Calculated properties

Ni2B (space group I4/mcm, No. 140), Al_B defect, with 12.5% aluminum; HSE06; density of states within about 0.4 eV of the Fermi level 0.382 states/eV per atom
Ta3W2C5(001) surface (space group Immm, No. 71), slab thickness = 15.5 Å; HSE06 (remark: doubtful: it includes the strain energy of another functional's geometry); surface energy 2.65 J/m2
Al2VO5(001) surface (space group Cmcm, No. 63), slab thickness = 14.3 Å; r²SCAN; mean distance to the nearest neighbour 1.801 Å; distance between the film's outermost nuclei 12.64 Å; shortest distance between two atoms 1.672 Å
Ti2CO(110) surface (space group I41/amd, No. 141), slab thickness = 9.0 Å; vdW-DF2 (remark: doubtful: it includes the strain energy of another functional's geometry); surface energy 2.42 J/m2
HfRh3Ge2 (space group P63/mmc), neutral Hf-on-Rh antisite (14-fold site), 36-atom cell, from the pure elements; r²SCAN; defect formation energy 0.70 eV
V4Al5 (space group I4/mmm, No. 139), Nb_V defect, 1 of 12 replaced; r²SCAN; substitution energy -0.13 eV
Ir3Zn7 (space group P-1, No. 2), Ni_Zn defect (site 4 of 4), 1 of 21 replaced; r²SCAN; substitution energy -0.01 eV
Sc4HfNi5(101) surface (space group P4/mmm, No. 123), slab thickness = 9.2 Å; r²SCAN; mean distance to the nearest neighbour 2.593 Å; distance between the film's outermost nuclei 8.198 Å; shortest distance between two atoms 2.488 Å
WTiO4 (space group I-4m2, No. 119), F_O defect (next to 2 Ti and 1 W), with 12.5% fluorine; PBEsol+DMFT; largest lasting moment of a d shell in the paramagnet 0.035 μB; largest instantaneous moment of a d shell 1.276 μB
Rb2Ag2HfTe4 (space group C222, No. 21); PBEsol; transverse speed of sound in a polycrystal 1.366 km/s; elastic Debye temperature 140.7 K
YCo2BGe(100) surface (space group I4mm, No. 107), slab thickness = 3.7 Å; HSE06 (remark: doubtful); density of states within about 0.2 eV of the Fermi level 0.303 states/eV per atom
Cu2ZrSSeTe (space group P-1, No. 2), Cu_S^{×} defect, 24 atoms/cell; r2SCANh; net spin moment of the cell 1 μB; largest spin moment on one atom 0.221 μB
MgNi4P2 (space group R-3m); LDA; density of states within about 0.2 eV of the Fermi level 0.565 states/eV per atom
CdZn3Se4 (space group Pmm2); r²SCAN; lattice constant a 4.070 Å; lattice constant b 8.188 Å; lattice constant c 5.793 Å
ScBiSb2Se6, Vac_Sb^{×} defect (3-fold site) in a sheet, pure-element reservoirs, 20-atom supercell; r²SCAN; defect formation energy 2.45 eV
Nb4GaSb2 (space group I4/mcm), (101) surface, 6.7 Å film; r²SCAN; work function 4.08 eV